{"compound": "IrSiZr", "system": "(100)-oriented slab, approximately 13 Å thick", "method": "DFT-r2SCAN", "E_vac − E_F [eV]": 4.84}